Calculated properties

When NpAs2 [P4/nmm] is calculated with HSE, the electronic density of states near the Fermi level (within about 0.4 eV) is 0.321 states/eV per atom, the spin polarization ratio near the Fermi energy is 10.23 % and the highest spin moment of any atom is 2.955 μ_B. Measurements on it find an ordered moment of 1.45 μB (single crystal, for Np, ferromagnetic phase below 18 K, moments along c, neutron diffraction).

We ran HISS on the (100) surface of CsBi2F7 [Cmmm] (7.3 Å film) and found that its electron affinity (EA) is 2.15 eV.

We ran EAM (force field) on TaCu2 [P6/mmm] (remark: without LO-TO splitting) and found that its top zone-centre optical mode is 247 cm⁻¹.

When Ti3VC2N2 [Cm] is calculated with r²SCAN+D3(BJ)-ATM, the electronic density of states near the Fermi level (within about 0.2 eV) is 0.416 states/eV per atom.

We ran HSE on strontium at the lanthanum position in La2Pt3GaSi4 [C222] (substituted fraction x = 1/6) and found that its electronic density of states near the Fermi level (within about 0.4 eV) is 0.270 states/eV per atom.

When the (100) surface of CaAu2Si2 [I4/mmm] (10.8 Å film) is calculated with r²SCAN+SOC, the calculated bandgap is 0.00 eV.

We ran GGA-PBEsol on Y8Ge3Se5 [R-3m] and found that its formation energy from the elements is -1.60 eV per atom.

When Pb substituting for Ge in Au3Cu2Ge [P4/mmm] (1 in 4) is calculated with AM05 (remark: doubtful: it includes the strain energy of another functional's geometry), the energy of substitution is 0.23 eV.

We ran GGA-PBEsol on the (1 0 0) surface of CsRbTlSb [Imm2] (6.9 Å thick film) and found that its work function Φ is 2.53 eV.

We ran r²SCAN on MoIr2Co [I4/mmm] and found that its cell volume per atom is 13.8 Å3/atom.

We ran DFT-LDA on sulfur at the arsenic position in Ca4NAsTe [Cmcm] (substituted fraction x = 1/4) and found that its calculated widest band gap in the vicinity of the Fermi level is 0.818 eV and its calculated occupied-unoccupied gap is 0.000 eV.

When the (11-20) surface of alpha-MoB2 [P6/mmm] (6.0 Å film) is calculated with GGA-PBEsol, the electronic density of states near the Fermi level (within about 0.2 eV) is 0.536 states/eV per atom.